Computed values

crystal; symmetry; system; observed; theory; computed minimum direct band gap [eV]
3C-SiC; -; -; smallest direct gap = 6.0 eV (3C, 298 K); PBEsol; 4.443
HfTiO4; I-4m2; -1% uniaxial strain along [001]; -; GW (G0W0 from PBE); 4.258
AgAlSSe; Cc, #9; +0.75% equibiaxial strain in (010); -; HSE06@PBE; 2.493
Na₃LiI₄; R3̄m, #166; -; -; PBE0+D3(BJ)-ATM; 5.364
vacancy-ordered double perovskite Rb₂TeCl₆; -; ε_biax = -3.6% in the (001) plane, all other strains zero; -; PBE0@PBE; 4.263
ScAsSe₂Te; -; two-dimensional structure, lattice parameters set to ScSbSe₂Te values; -; HSEsol; 0.587
Si₂CO₆; C2, #5; ε_biax = -1.5% in the (001) plane, all other strains zero; -; PBE0@PBE; 9.594
Janus SnSSe; P3m1, #156; -; -; LDA; 1.043
zinc-blende CdSe; F4̄3m, #216; -; band gap = 1.7 eV (zincblende, 300 K); rVV10; 0.193
H₂TaNbO₆; R3, #146; -; -; HSE06@PBE; 4.772
HfZrO4; P-4m2; -; -; B3LYP; 6.285
Ge4STeSe2; Pm; -1% biaxial strain in the (001) plane; -; PBE0@PBE; 1.796